DFT results

Crystal & Space group & System & Functional & Remark & Change in the rigid work of separation per Au atom (from the pure crystal's) [eV] & Peak traction (in rigid separation, estimated at r2SCAN's peak opening) [GPa] & Relative change in the peak traction (from the pure crystal's, estimated at r2SCAN's peak opening) [%] \\
\hline
copper & Fm-3m, cubic & (111) cleavage with Au replacing Cu atoms at the fracture plane, Γ_Au = 4.52 nm⁻² (1 per 4 primitive 2D cells), cell charge q = 0, cleaved between atomic planes spaced by 2.06 Å & r2SCAN+rVV10 on r2SCAN geometries & not checked against measurements & -0.53 & 21.5 & -10.6 \\